First-principles data

When S-site As (site 2 of 6) in Mg3Cd4S6Se (space group Cm) (site fraction 1/12) is calculated with r2SCAN+D3(BJ) (remark: doubtful: it includes the strain energy of another functional's geometry), the substitutional energy is 3.38 eV.
We ran hybrid DFT (HSE06) on the (100) surface plane of TiMo (space group Pmmn) (t_film = 4.4 Å) and found that its theoretical E_gap is 0.00 eV.